With LAK on r²SCAN geometries, we obtain for an O atom (bonded to 2 In, 1 Ga and 1 Zn; 2.82 Å from the defect) at interstitial H (charge -1; as H on metal; nearest metals Zn at 1.6 Å, In at 2.1 Å, Ga at 2.3 Å, Ga at 2.9 Å and Ga at 3.0 Å) in amorphous InGaZnO4 (cooled at 270 K/ps) (remark: such values missed their lab check; a learned potential made the glass; usually not the lowest form at this charge) a quadrupole coupling C_Q of ¹⁷O of 2.32 MHz.